Calculated properties

Crystal  Case  Theory  Smallest-magnitude principal value of the ¹⁷O hyperfine tensor [MHz]  Intermediate-magnitude principal value of the ¹⁷O hyperfine tensor [MHz]  ¹⁷O principal hyperfine coupling constant (largest in magnitude) [MHz]  Core correction A1c to the ¹⁷O Fermi-contact hyperfine coupling [MHz]
monoclinic HfO2  La incorporated on the Hf sublattice complexed with C incorporated on the O sublattice, charge -2, spin 1/2, on the O site with 4 Hf at a mean 2.20 Å, about C1 symmetry, nucleus: O with 4 Hf at 2.09 to 2.34 Å, 2.65 Å from the atom with the most spin  DFT-HSE06  -14.4  -14.6  -28.3  3.38